Calculated properties

crystal & space group & theory & remark & net magnetic moment [μB per atom] \\
\hline
Zr$_3$Al & Pm$\bar{3}$m & HSE06+D3 & - & 0.00 \\
Ni2Mo3O8 & P63mc & r²SCAN+rVV10 & in its own antiferromagnetic order & 0.00 \\